DFT results

Task: estimate the MACE-MPA-0 (machine-learned potential) result for RuGe (P63/mmc) (started as NiAs type) (remark: doubtful: it relaxed to a cell whose proportions differ from the given one's by over 8%).
Answer: volume 15.4 Å³/atom